First-principles data

- 15R-ZnS (R3m), (11-20) surface, 5.7 Å film: r2SCAN computed band gap E<sub>g</sub> 3.16 eV; vs observed: ZnS (phase not stated): band gap 3.8 eV (n-type)
- BiLi<sub>2</sub>O<sub>6</sub>Ta (#146), tantalum-site tungsten (W<sub>Ta</sub>), 1 in 4: PBEsol energy of substitution 1.78 eV
- As<sub>2</sub>Ga<sub>3</sub>In<sub>3</sub>P<sub>4</sub> (#1), arsenic-site tin (Sn<sub>As</sub>) (site 1 of 2), 1 in 6: BEEF-vdW (remark: doubtful: it includes the strain energy of another functional's geometry) energy of substitution 1.81 eV
- CsFS<sub>2</sub>Th(0 1 0) slab (#11), 8.4 Å film: HSE12 electron affinity (EA) 1.67 eV